Formula	Space group	Functional	Bulk modulus K [GPa]
Ni2GaS3	Cc	r2SCAN	76